{"formula": "silica (SiO2)", "sg": "#141", "xc": "HSE06", "computed band gap [eV]": 8.19, "experiment": "SiO2 (hexagonal, P3121): band gap = 8.9 eV (direct)"}
{"formula": "tungsten trioxide (WO3)", "sg": "#221", "case": "-3% [001] uniaxial strain", "xc": "vdW-DF-cx", "minimum optical phonon frequency ω_min at the Γ point (imaginary modes negative) [cm^-1]": -311.5}
{"formula": "hexagonal diamond tin", "sg": "#194", "case": "(11-20) biaxial strain, ε = -3%", "xc": "PBEsol", "strain component in the direction normal to (11-20) [%]": 2.370}
{"formula": "O9 Pb3 Ti2 Zr1", "sg": "#65", "case": "external pressure of 6 GPa", "xc": "r²SCAN", "computed smallest valence-to-conduction band gap at the same k-point [eV]": 2.459}
{"formula": "GeSiC2", "sg": "R3m", "xc": "HSE06", "computed smallest valence-to-conduction band gap at the same k-point [eV]": 2.938}
{"formula": "As1 Ca3 Sb1", "sg": "#25", "case": "(001) biaxial strain, ε = +2%", "xc": "PBE", "remark": "doubtful", "hole eff. mass (directional harmonic avg.) [m0]": 0.735}
{"formula": "Ni3In2Bi2", "sg": "C2/m", "case": "+1.5% biaxial strain in the (100) plane", "xc": "r²SCAN", "lattice parameter along the a axis [angstrom]": 12.66, "unit-cell parameter b [angstrom]": 4.195, "c-axis lattice parameter [angstrom]": 5.552, "density [g/cm3]": 9.851, "average nearest-neighbour interatomic distance [angstrom]": 2.622, "shortest bond length from Bi to its first coordination sphere [angstrom]": 2.630}
{"formula": "C4 Hf1 Mo1 Ti2", "sg": "#10", "xc": "PBE", "near-Fermi-level density of states (DOS, window half-width ≈ 0.2 eV) [states/eV per atom]": 0.385}